Simulation summary

In2BiSb3 (P-6m2) by r²SCAN (remark: doubtful: the cell and its end members may not have kept one structure) => mixing enthalpy with respect to P6/mmm InBi2 and P6/mmm InSb2 2.028 meV/atom